* NiAgCu4Al2 [R3m, no. 160], (11-20) surface plane, 8.3 Å film: SG4 (remark: doubtful: it includes the strain energy of another functional's geometry) surface formation energy 1.57 J m-2
* HgZnS2 [Cm, no. 8]: HSE06 length of lattice vector a 13.26 angstrom, cell length b 3.987 angstrom, cell length c 6.976 angstrom, D_calc 6.028 g/cc, mean nearest-neighbor separation 2.403 angstrom, β (conventional cell) 99.62 deg
* LaRu2AlInB [P4mm, no. 99]: AM05 average DOS within approximately ±0.4 eV of the Fermi level 0.411 states/eV per atom
* YIr3 [C2/m, no. 12], (100) surface plane, 4.3 Å film: HSE06 theoretical energy band gap 0.00 eV [lab value: bulk YIr3 (R-3m): band gap = 0 eV (a metal, no gap)]
* Y2IrNiAl [Imm2, no. 44], (100) surface plane, 8.3 Å film: r²SCAN surface formation energy 1.51 J m-2
* Hf2ZrS4Se2 [P-3m1], neutral Se vacancy, 36-atom cell, from the pure elements: PET-OMat-S+D3(BJ) (machine-learned potential) defect formation enthalpy ΔHf 3.25 eV
* TiTaSb [I4/mmm], (001) surface, 21.4 Å film: PET-OMat-S (machine-learned potential) surface formation energy 0.58 J m-2
* Cu2NiO3 [Pmmn, no. 59], (010) surface plane, 14.0 Å film: r²SCAN (remark: not the ground state) average DOS within approximately ±0.2 eV of the Fermi level 0.382 states/eV per atom, spin polarisation in the vicinity of the Fermi level 5.02 %, largest single-site spin moment (m_max) 1.644 Bohr magnetons
* YCuSi [P4/nmm, no. 129], neutral Cu vacancy (VCu), 24-atom cell, from the pure elements: PBEsol defect formation enthalpy ΔHf 1.22 eV
* In2AlP3 [Cmc21, no. 36]: mBEEF theoretical minimum direct energy gap 1.883 eV
* RbSrCl2Br [P4/mbm]: PBEsol E_form -2.24 eV/atom
* Co2PtNi2Al5 [P4mm, no. 99], neutral Al vacancy (VAl) (next to 5 Al, 4 Co and 4 Pt), 40-atom cell: r²SCAN average outward relaxation of the first-neighbor shell around the defect -0.036 angstrom, largest displacement of a host atom 0.132 angstrom
* Au6Ag2Zn3 [C2/m]: optB88-vdW (remark: doubtful: it includes the strain energy of another functional's geometry) E_form -0.13 eV/atom
* Pb4Sn2S3Se3 [Pmm2]: BEEF-vdW theoretical largest eigenvalue gap in the neighborhood of the Fermi level 0.254 eV, theoretical energy gap between occupied and unoccupied states 0.254 eV
* La3Al3Si [Imm2, no. 44], (010) surface plane, 11.0 Å film: HSE06 average DOS within approximately ±0.2 eV of the Fermi level 0.597 states/eV per atom
* CdGa4Bi4S [R3m, no. 160], (010) surface plane, 6.6 Å film: r2SCAN+D4 electron affinity χ 4.12 eV
* MnPt4Fe2Co3 [P2/m, no. 10]: PBEsol avg. distance from Co to its 12 NNs 2.637 angstrom, avg. distance from Fe to its 12 NNs 2.633 angstrom
* RhPtPd2Ga2 [Pmc21, no. 26], (110) surface plane, 10.8 Å film: HSE06 average DOS within approximately ±0.2 eV of the Fermi level 0.363 states/eV per atom
* SrO4Cl2 [Ccce, no. 68], 2D sheet, 1 layer: HSE06+D3 mean nearest-neighbor separation 1.702 angstrom, vertical distance between the top and bottom atoms 4.419 angstrom, length of lattice vector a 5.941 angstrom
* VWAl [P3m1, no. 156], (11-20) surface plane, 10.8 Å film: vdW-DF-C09 WF 4.43 eV
* Ta5Mo3 [C2/m, no. 12]: r²SCAN average DOS within approximately ±0.2 eV of the Fermi level 0.774 states/eV per atom
* Na2LiIrCl6 [R3, no. 146], neutral Li vacancy (VLi), 40-atom cell: LDA total spin magnetic moment of the cell 0.961 Bohr magnetons, largest single-site spin moment (m_max) 0.176 Bohr magnetons
* FrRhF6 [R-3, no. 148]: r²SCAN net magnetization 0.25 Bohr magnetons per atom
* Zr3TiSe12 [Cm]: HSE06+D3 theoretical energy band gap 1.05 eV
* VNbO4 [I-4m2, no. 119]: HSE06 average DOS within approximately ±0.4 eV of the Fermi level 0.013 states/eV per atom, largest single-site spin moment (m_max) 1.664 Bohr magnetons
* RuBi2O6 [C2/m, no. 12], Te substitutional on Bi (TeBi) (8-fold site), 1 in 8: r²SCAN average DOS within approximately ±0.4 eV of the Fermi level 0.326 states/eV per atom
* Ba3OS2 [P-3m1, no. 164], neutral O self-interstitial (O(i)), 24-atom cell: DD-r2SCANH theoretical largest eigenvalue gap in the neighborhood of the Fermi level 3.594 eV, theoretical energy gap between occupied and unoccupied states 3.594 eV
* W3CoB3 [Cmcm, no. 63], Mo substitutional on W (MoW) (15-fold site), 1 in 18: OFR2 average DOS within approximately ±0.4 eV of the Fermi level 0.428 states/eV per atom
* ScSeCl [Pmmn, no. 59]: evGW0@r2SCAN theoretical minimum direct energy gap 3.378 eV
* CrCo [Pmma], (001) surface, 12.9 Å film: PBEsol average DOS within approximately ±0.2 eV of the Fermi level 1.168 states/eV per atom
* SrPS4 [P-1, no. 2], (010) surface plane, 12.7 Å film: PBEsol surface formation energy 0.17 J m-2
* Ge3O4 [Pbam, no. 55], (010) surface plane, 20.9 Å film: HSE06 mean nearest-neighbor separation 1.910 angstrom, slab thickness between the outermost nuclei 19.44 angstrom, shortest interatomic distance d_min 1.796 angstrom